{"formula": "low-cristobalite SiO2 (101) facet terminated by single silanols at 4.9/nm²", "case": "C atom (in C2H7GaN; bonded to 3 H and C) of the adsorbed product of the step O-GaEt2* + NH3 → O-GaEt(NH2)* + C2H6 (earlier: GaEt3 binds at O-H and loses Et as C2H6), coverage 0.61 × 10¹⁴ cm⁻²", "xc": "r2SCAN ΔSCF on r2SCAN+rVV10 geometries", "remark": "its lab check passed, but had no case like this; the product may have lower forms", "core-level C 1s binding energy (from the vacuum level of the adsorbate-free surface, calibrated to one measured line) [eV]": 290.32}
{"formula": "fluorinated monoclinic HfO2(-111) with a surface F density of 18.3 × 10¹⁴ cm⁻²", "case": "C atom (bonded to 3 H and Al; one of 2 alike) of intact adsorbed AlMe2Cl, coverage 0.76 × 10¹⁴ cm⁻²", "xc": "PBEsol ΔSCF on r2SCAN+rVV10 geometries", "remark": "its lab check passed, but had no case like this; the surface is metastable, as it has a lower form; a bond of the surface opens", "core-level C 1s binding energy (from the vacuum level of the adsorbate-free surface, calibrated to one measured line) [eV]": 288.92}